Calculated properties

crystal & system & theory & remark & result \\
\hline
reaction Ru(cod)(CO)3* → Ru(cyclo[CCH2CH2CHCHCH2CH2CH])(CO)3* + H* on Ru(0001) & cod: 1,5-cyclooctadiene & harmonic transition-state theory on RPBE//rev-vdW-DF2 & a ligand is bound by another atom than usual & log10 of the rate constant of the forward reaction in s⁻¹ at 200 °C 7.2; log10 of the rate constant of the forward reaction in s⁻¹ at 300 °C 8.2; log10 of the rate constant of the forward reaction in s⁻¹ at 400 °C 8.9; log10 of the reverse rate constant in s⁻¹ at 300 °C, per site at unit coverages 6.0 \\
surface step MoHF5* + H* → MoF5* + H2* on the (110) face of molybdenum & - & harmonic transition-state theory on optB88-vdW//rev-vdW-DF2 & the same calculation in rev-vdW-DF2 missed its lab check on barriers; only an estimate, as no saddle converged & common logarithm of the rate constant of the forward reaction in s⁻¹ per site, at 200 °C and unit coverages 3.7; common logarithm of the rate constant of the forward reaction in s⁻¹ per site, at 300 °C and unit coverages 5.7; common logarithm of the rate constant of the forward reaction in s⁻¹ per site, at 400 °C and unit coverages 7.1; log10 of the reverse rate constant in s⁻¹ at 300 °C, per site at unit coverages 5.8 \\
bond scission of adsorbed CH2C(O)CHC(C)O that gives CHC(O)CHC(C)O* and H* on rhodium (211) & - & harmonic transition-state theory on r2SCAN+rVV10//rev-vdW-DF2 & the same calculation in rev-vdW-DF2 missed its lab check on barriers; the slab's lower magnetic state isn't used & log10 of the rate constant of the forward reaction in s⁻¹ at 200 °C 5.4; log10 of the rate constant of the forward reaction in s⁻¹ at 300 °C 6.7; log10 of the rate constant of the forward reaction in s⁻¹ at 400 °C 7.7; log10 of the reverse rate constant in s⁻¹ at 300 °C, per site at unit coverages 6.3 \\